Computed values

Within HSE, N on C's site next to interstitial O in 4H-SiC (space group P63mc) (in its lowest form at each charge) (remark: not checked against measurements) is found to have a minimum eigenvalue of the elastic dipole tensor P(q = -1), electron chemical potential at the VBM (positive for a defect that expands the host) of 9.1 eV, an intermediate principal value of the force dipole tensor (elastic dipole, positive for dilation of the crystal) in the -1 charge state, EF at the valence band top of 9.7 eV and a P1 in the -1 charge state for EF = Ev (elastic dipole principal values ordered P1 ≥ P2 ≥ P3, positive for dilatation of the crystal) of 12.0 eV.